DFT results

La$_3$Rh$_8$Sn (R3m) | r2SCAN meta-GGA | lanthanum 5d density of states at the Fermi energy per eV per lanthanum atom 0.35 | lanthanum 4f density of states at the Fermi energy per eV per lanthanum atom 0.053 | rhodium 4d density of states at the Fermi energy per eV per rhodium atom 0.79 | tin 5s density of states at the Fermi energy per eV per tin atom 0.086 | tin 5p density of states at the Fermi energy per eV per tin atom 0.25
Ba$_3$O$_4$Pb (C2/m) | r²SCAN shifted to the HSE06 gap | refractive index in the long-wavelength limit 2.10 | high-frequency dielectric constant ε$_∞$ 4.39 | n(589 nm) 2.18 | static electronic birefringence 0.027 | Δn(589 nm) 0.032 | Abbe number (ν$_d$) 18
Nb$_4$P$_2$S$_{21}$ (C2) | r²SCAN+rVV10 | V/N 23.1 Å³/atom
In$_2$PdPt$_2$ (C2/c) | r2SCAN meta-GGA | n(In 5p) per atom summed over filled states 2.1 | occupied In 5p band centre relative to E$_F$ -4.23 eV